SCAN gives orthorhombic Pt-Zn compound Pt$_5$Zn$_3$ in Cmmm, No. 65 a density of states N(E) averaged over approximately E$_F$ ± 0.4 eV of 0.475 states/eV per atom.